Calculated properties

crystal  system  theory  remark  initial-state O 1s binding-energy shift (relative to its element's mean in the defect-free film) [eV]  initial-state O 1s binding-energy shift (relative to the same atom without the defect) [eV]
amorphous InGaZnO4 of low density (5.53 g/cm³)  O atom (bonded to 2 In and 1 Zn; 2.86 Å from the defect) at an O vacancy (charge +2; the missing O was bonded to 3 In and 1 Ga; nearest metals Ga at 2.1 Å, In at 2.4 Å, In at 2.4 Å, In at 2.6 Å and In at 3.1 Å)  r²SCAN  not checked against measurements; a learned potential made the glass; without the cell's charged background, about 0.2 eV higher per unit of positive charge; with the core hole its sign may differ  0.47  0.62
amorphous In-Ga-Zn oxide (In:Ga:Zn = 3:1:2)  O atom (bonded to 1 In and 3 Zn; 3.94 Å from the defect) at an O vacancy (charge +2; the missing O was bonded to 1 In, 1 Ga and 2 Zn; nearest metals Zn at 2.3 Å, In at 2.7 Å, Zn at 2.7 Å, Ga at 2.9 Å and Ga at 3.3 Å)  r²SCAN  not checked against measurements; a learned potential made the glass; without the cell's charged background, about 0.2 eV higher per unit of positive charge; with the core hole its sign may differ  0.11  0.09
amorphous mixed oxide of indium, gallium and zinc in the atomic proportions 1:3:6  O atom (bonded to 1 In and 3 Zn; 3.41 Å from the defect) at an O vacancy (charge 0; the missing O was bonded to 2 In, 1 Ga and 1 Zn; nearest metals Zn at 1.8 Å, In at 1.8 Å, Ga at 2.3 Å, In at 2.6 Å and Zn at 3.3 Å)  r²SCAN  not checked against measurements; a learned potential made the glass; it may ionize in a larger cell; with the core hole its sign may differ  -0.38  -0.19
amorphous InZnO_x (In/Zn = 1/3)  O atom (bonded to 4 Zn; 3.80 Å from the defect) at an O vacancy holding one H (charge -1; as H on metal; the missing O was bonded to 1 In and 3 Zn; nearest metals Zn at 1.9 Å, Zn at 2.0 Å, Zn at 2.1 Å, In at 2.1 Å and Zn at 3.0 Å)  r²SCAN  not checked against measurements; a learned potential made the glass; it may ionize in a larger cell; metals trap two of the electrons, and in HSE06 such forms are almost never as stable as charge +1; without the cell's charged background, about 0.2 eV higher per unit of positive charge; with the core hole its sign may differ  -0.43  -0.36
am-Ga$_2$O$_3$  O atom (bonded to 4 Ga; 3.18 Å from the defect) at interstitial H (charge +1; as a hydroxyl; nearest metals Ga at 2.4 Å, Ga at 2.5 Å, Ga at 2.6 Å, Ga at 2.6 Å and Ga at 2.7 Å)  r²SCAN  not checked against measurements; a learned potential made the glass; without the cell's charged background, about 0.2 eV higher per unit of positive charge; with the core hole its sign may differ  0.42  0.21
amorphous In-Ga-Zn oxide (In:Ga:Zn = 4:2:3)  O atom (bonded to 4 In; 2.59 Å from the defect) at an O vacancy (charge 0; the missing O was bonded to 2 In and 2 Zn; nearest metals In at 2.1 Å, Zn at 2.1 Å, Zn at 2.6 Å, In at 3.2 Å and In at 3.5 Å)  r²SCAN  not checked against measurements; a learned potential made the glass; it may ionize in a larger cell; includes a lasting rearrangement of the glass; with the core hole its sign may differ  0.32  0.42
amorphous mixed oxide of indium, gallium and zinc in the atomic proportions 3:1:1  O atom (bonded to 4 In; 3.08 Å from the defect) at interstitial H (charge +1; as a hydroxyl; nearest metals In at 2.6 Å, In at 2.7 Å, Zn at 2.9 Å, In at 2.9 Å and In at 3.1 Å)  r²SCAN  not checked against measurements; a learned potential made the glass; without the cell's charged background, about 0.2 eV higher per unit of positive charge; with the core hole its sign may differ  0.53  0.03
amorphous In-Ga oxide (In:Ga = 3:1)  O atom (bonded to 4 In; 3.35 Å from the defect) at an O vacancy (charge +2; the missing O was bonded to 3 In and 1 Ga; nearest metals In at 2.2 Å, Ga at 2.3 Å, In at 2.3 Å, In at 2.8 Å and Ga at 3.1 Å)  r²SCAN  not checked against measurements; a learned potential made the glass; without the cell's charged background, about 0.2 eV higher per unit of positive charge; with the core hole its sign may differ  0.10  0.00
amorphous mixed oxide of indium, gallium and zinc in the atomic proportions 1:3:2  O atom (bonded to 1 In, 1 Ga and 1 Zn; 3.45 Å from the defect) at an O vacancy (charge 0; the missing O was bonded to 2 In, 1 Ga and 1 Zn; nearest metals In at 1.8 Å, In at 1.9 Å, Ga at 2.2 Å, Zn at 2.5 Å and Ga at 3.6 Å)  r²SCAN  not checked against measurements; a learned potential made the glass; with the core hole its sign may differ  -0.51  -0.26
amorphous In-Zn oxide (In:Zn = 1:2)  O atom (bonded to 2 In and 2 Zn; 2.49 Å from the defect) at an O vacancy holding two H (charge 0; as two H on metals; the missing O was bonded to 4 In; nearest metals In at 2.3 Å, In at 2.6 Å, In at 2.6 Å, In at 2.8 Å and Zn at 3.0 Å)  r²SCAN  not checked against measurements; a learned potential made the glass; with the core hole its sign may differ  -0.38  -0.48
amorphous GaZnO_x (Ga/Zn = 1/5)  O atom (bonded to 2 Ga and 1 Zn; 2.88 Å from the defect) at interstitial H (charge +1; as a hydroxyl; nearest metals Zn at 2.4 Å, Zn at 2.5 Å, Zn at 2.5 Å, Zn at 2.6 Å and Zn at 2.6 Å)  r²SCAN  not checked against measurements; a learned potential made the glass; without the cell's charged background, about 0.2 eV higher per unit of positive charge; with the core hole its sign may differ  0.17  0.15
amorphous mixed oxide of indium, gallium and zinc in the atomic proportions 1:2:1  O atom (bonded to 2 In and 2 Ga; 2.84 Å from the defect) at interstitial H (charge -1; as H on metal; nearest metals Zn at 1.6 Å, In at 2.2 Å, Ga at 2.2 Å, Ga at 3.3 Å and Zn at 3.6 Å)  r²SCAN  not checked against measurements; a learned potential made the glass; usually not the lowest form at this charge; includes a lasting rearrangement of the glass; without the cell's charged background, about 0.2 eV higher per unit of positive charge; with the core hole its sign may differ  -0.17  0.20
amorphous mixed oxide of indium, gallium and zinc in the atomic proportions 5:1:6  O atom (bonded to 3 In and 1 Zn; 2.68 Å from the defect) at interstitial H (charge -1; as H on metal; nearest metals In at 1.8 Å, Zn at 2.2 Å, Zn at 2.5 Å, Zn at 3.2 Å and In at 3.3 Å)  r²SCAN  not checked against measurements; a learned potential made the glass; usually not the lowest form at this charge; without the cell's charged background, about 0.2 eV higher per unit of positive charge; with the core hole its sign may differ  -0.31  -0.32
amorphous mixed oxide of indium, gallium and zinc in the atomic proportions 2:2:1  O atom (bonded to 1 In and 2 Ga; 3.00 Å from the defect) at interstitial H (charge -1; as H on metal; nearest metals Zn at 1.7 Å, Ga at 1.7 Å, Ga at 3.1 Å, Ga at 3.4 Å and Zn at 3.5 Å)  r²SCAN  not checked against measurements; a learned potential made the glass; usually not the lowest form at this charge; without the cell's charged background, about 0.2 eV higher per unit of positive charge; with the core hole its sign may differ  0.43  0.14
amorphous mixed oxide of indium, gallium and zinc in the atomic proportions 4:1:1  O atom (bonded to 2 In and 1 Ga; 2.88 Å from the defect) at an O vacancy holding one H (charge +1; as H on metal; the missing O was bonded to 2 In and 2 Ga; nearest metals Ga at 1.8 Å, Ga at 2.0 Å, In at 2.3 Å, In at 2.4 Å and Ga at 3.4 Å)  r²SCAN  not checked against measurements; a learned potential made the glass; without the cell's charged background, about 0.2 eV higher per unit of positive charge; with the core hole its sign may differ  0.43  0.17
amorphous mixed oxide of indium, gallium and zinc in the atomic proportions 2:1:2  O atom (bonded to 2 In, 1 Ga and 1 Zn; 3.31 Å from the defect) at an O vacancy (charge 0; the missing O was bonded to 1 In and 2 Ga; nearest metals Ga at 1.6 Å, Ga at 1.6 Å, In at 2.7 Å, Ga at 3.2 Å and Zn at 3.3 Å)  r²SCAN  not checked against measurements; a learned potential made the glass; with the core hole its sign may differ  0.23  -0.17